First-principles data

orthorhombic Zn5Hf3 (Pmmm); HSE06 hybrid DFT; DOS near E_F (about ±0.2 eV) 0.417 states/eV per atom
ZrPt3Ge4 (Pm); optPBE-vdW; DOS near E_F (about ±0.2 eV) 0.547 states/eV per atom
cubic MoW (Fd-3m); DFT-LDA; DOS near E_F (about ±0.2 eV) 0.548 states/eV per atom; G_H 143.2 GPa; aggregate Young's modulus Y (VRH) 373.8 GPa; elastic stiffness coefficient c11 549.3 GPa; elastic stiffness coefficient c12 205.5 GPa; elastic stiffness coefficient c44 126.7 GPa
cubic Au (Fm-3m), ε_biax = -1.5% in the (111) plane; DFT (PBEsol); DOS near E_F (about ±0.2 eV) 0.283 states/eV per atom; mean carrier speed at the Fermi energy 13.45 10⁵ m/s; direction-averaged in-plane stress σ_ip (positive for tension) -3.108 GPa